As measured, S (α, orthorhombic, Fddd) has a Debye temperature of 527 K (298 K). rhombohedral S (space group R-3, no. 148) was studied in DFT-r2SCAN, where its longitudinal speed of sound equals 2.59 km/s, its transverse speed of sound equals 1.54 km/s and its Debye temperature equals 165 K.
In the lab, RbOs2O6 (Fd-3m) shows a Debye temperature of 186 K (β-pyrochlore). Within revPBE, RbOs2O6 (space group Fd-3m) is found to have a longitudinal speed of sound of 5.84 km/s, a transverse speed of sound of 3.43 km/s and a Debye temperature of 457 K.
Experimentally, MgAl2O4 (Fd-3m) has a longitudinal speed of sound of 9730 m/s, or 9.73 km/s (spinel, polycrystal), a transverse speed of sound of 5.68 km/s (spinel) and a Debye temperature of 863 K (spinel, single crystal, 298 K, from elastic constants, Hill average from single-crystal elastic constants, ultrasonic pulse). Within vdW-DF3-opt2, MgAl2O4 spinel is found to have a longitudinal speed of sound of 9.56 km/s, a transverse speed of sound of 5.33 km/s and a Debye temperature of 819 K.
In the lab, GaP (F-43m) shows a longitudinal speed of sound of 6.32 km/s (298 K), a transverse speed of sound of 3.75 km/s and a Debye temperature of 460 K (zincblende, 300 K). cubic GaP was studied in revPBE, where its longitudinal speed of sound equals 5.96 km/s, its transverse speed of sound equals 3.57 km/s and its Debye temperature equals 422 K.